formula & symmetry & method & result \\
\hline
V4MoFe3 & No. 47 & r2SCAN & V 3d PDOS at EF (states/eV/V atom) 0.84; Mo 4d PDOS at EF (states/eV/Mo atom) 0.23; Fe 3d PDOS at EF (states/eV/Fe atom) 0.44 \\
RbCmW2O8 & No. 15 & r2SCAN & valence-band separation Ev1 − Ev2 within the VBM spin channel 0.00 eV \\
NbPt5Zn & No. 123 & r2SCAN & reflectivity at 450 nm 66 %; reflectivity at 550 nm 61 %; reflectivity at 633 nm 57 %; reflectivity at 650 nm 57 % \\
Rb2NaCaCl5 & No. 63 & r2SCAN+rVV10 shifted to the HSE06 gap & optical absorption edge at 1 μm⁻¹ (direct transitions only) 6.40 eV; calculated absorption onset relative to the band gap 0.25 eV; optical absorption edge at 10 μm⁻¹ (direct transitions only) 7.15 eV; direct optical absorption coefficient α at λ = 589 nm 0.00 per μm; ideal solar cell efficiency for a 0.5 μm thick absorber with direct absorption only 0.0 % \\